{"compound": "amorphous SiO2 with 4.1×10¹⁴ OH/cm²", "system": "reaction [C4H12NSi]* + Ru(acac)2(CO)2 → [C4H12NSi]Ru(acac)2(CO)* + CO (Ru(acac)2(CO)2 = bis(acetylacetonato)dicarbonylruthenium) at a full inhibitor layer of bis(dimethylamino)dimethylsilane (bound by SiMe2(NMe2)2 + H* → SiC4H12N* + C2H7N; 2.1 per nm²), less one molecule per cell,, 1.45 nm² cell, gas at 10 Pa", "method": "transition-state theory on optB88-vdW//r²SCAN+rVV10", "remark": "not checked against measurements; one patch of a glass that a learned potential made; the reference layer relaxed to a lower form; the slab has a lower form; with estimated vibrations", "common logarithm of the net per-site reaction rate in s⁻¹ at 150 °C, competition from other reactions ignored": -17.0, "common logarithm of the net per-site reaction rate in s⁻¹ at 250 °C, competition from other reactions ignored": -12.5, "common logarithm of the net per-site reaction rate in s⁻¹ at 350 °C, competition from other reactions ignored": -11.0}
{"compound": "a-Si3N4 surface bearing 4.3 NH2 groups and 4.3 NH groups per nm²", "system": "reaction [C2H3O2]* + HfCl4 → Cl* + [C2H3O2]HfCl3 at a full inhibitor layer of acetic acid (bound by AcOH + NH2* → C2H3O2* + NH3; 4.3 per nm²), 1.16 nm² cell, gas at 10 Pa", "method": "transition-state theory on ωB97M-V//r²SCAN+rVV10", "remark": "not checked against measurements; its edge-sharing tetrahedra may be unusually reactive; one patch of a glass that a learned potential made; the slab has a lower form; with estimated vibrations", "common logarithm of the net per-site reaction rate in s⁻¹ at 150 °C, competition from other reactions ignored": -21.1, "common logarithm of the net per-site reaction rate in s⁻¹ at 250 °C, competition from other reactions ignored": -14.6, "common logarithm of the net per-site reaction rate in s⁻¹ at 350 °C, competition from other reactions ignored": -10.1}
{"compound": "clean (0001) surface of ruthenium", "system": "reaction Hf(OiPr)4 → C12H27HfO4* + H* (by C-H scission; Hf(OiPr)4 = tetraisopropoxohafnium) at a full inhibitor layer of aniline (bound by aniline → C6H6N* + ½ H2; 1.9 per nm²), 1.57 nm² cell, gas at 10 Pa", "method": "transition-state theory on r²SCAN+rVV10", "remark": "not checked against measurements; an unconfirmed saddle; assumes that the H is carried off; with estimated vibrations", "common logarithm of the net per-site reaction rate in s⁻¹ at 150 °C, competition from other reactions ignored": 1.8, "common logarithm of the net per-site reaction rate in s⁻¹ at 250 °C, competition from other reactions ignored": 3.7, "common logarithm of the net per-site reaction rate in s⁻¹ at 350 °C, competition from other reactions ignored": 4.0}
{"compound": "bare TiN(100) slab", "system": "reaction Ru(tmm)(CO)3 → Ru(tmm)(CO)2* + CO* (Ru(tmm)(CO)3 = tricarbonyl(trimethylenemethane)ruthenium) at a full inhibitor layer of N,N-dimethylaniline (bound by PhNMe2 → C8H10N* + ½ H2; 2.2 per nm²), 1.78 nm² cell, gas at 10 Pa", "method": "transition-state theory on optB88-vdW//r²SCAN+rVV10", "remark": "not checked against measurements; a by-product's leaving isn't counted; its electronic state is in doubt; the product can fall back, so it assumes a further step that takes 1 s; with estimated vibrations", "common logarithm of the net per-site reaction rate in s⁻¹ at 150 °C, competition from other reactions ignored": -20.3, "common logarithm of the net per-site reaction rate in s⁻¹ at 250 °C, competition from other reactions ignored": -19.0, "common logarithm of the net per-site reaction rate in s⁻¹ at 350 °C, competition from other reactions ignored": -18.1}